With GGA-PBEsol, we obtain for polar o-HfO2 co-doped with cation-site V (3.12%) and anion-site N (1.56%) (0 GPa, one Hf31VO63N quasirandom supercell, spatially uniform +P to −P switching, tetragonal pathway) (remark: the same calculation in r2SCAN+rVV10 missed its lab check; the tetragonal structure is distorted; real films switch at far lower fields) a forward intrinsic coercive field (maximum-slope estimate from the switching path) of 19.6 MV/cm and an ideal coercive field from the steepest point of the switching energy profile, backward of 20.4 MV/cm.
Calculations on the reaction Ru(tmm)(CO)3 → C7H5O3Ru* + H* (by C-H scission; Ru(tmm)(CO)3 = tricarbonyl(trimethylenemethane)ruthenium) at a full inhibitor layer of butanal (bound by butanal → C4H7O* + ½ H2; 3.8 per nm²) on clean (0001) facet of Ru (lateral cell area 1.57 nm², under 10 Pa of gas) with transition-state theory on rev-vdW-DF2//r²SCAN+rVV10 (remark: not checked against measurements; the inhibitors move aside, over an unknown barrier; with estimated vibrations) yield an Arrhenius E_a of the reaction from the adsorbed state at 250 °C of 1.05 eV, a log10 of the rate constant from the adsorbed state in s⁻¹ at 250 °C of 2.3, a log10(k_−1/s⁻¹) for the reverse step at 250 °C of 6.6 and a log10 of the reaction probability per impingement at T = 250 °C of -11.3.